Simulation summary

compound & symmetry & theory & calculated G0W0+SOC direct band gap [eV] & calculated G0W0+SOC direct–fundamental gap difference [eV] \\
\hline
rhombohedral LuMg$_{2}$SbO$_{6}$ & R3, no. 146 & G0W0@r2SCAN (with r2SCAN's spin-orbit coupling added) & 6.11 & 0.13 \\
monoclinic BiCdO$_{2}$I & P2$_{1}$/m, no. 11 & G0W0@r2SCAN (with r2SCAN's spin-orbit coupling added) & 3.45 & 0.16 \\
orthorhombic K$_{2}$O$_{2}$ (potassium peroxide) & Cmce, no. 64 & G0W0@r2SCAN (without spin-orbit coupling, for such light atoms) & 5.55 & 0.17 \\
tetragonal NaGaI$_{4}$ & I$\bar{4}$, no. 82 & G0W0@r2SCAN (with r2SCAN's spin-orbit coupling added) & 4.93 & 0.13 \\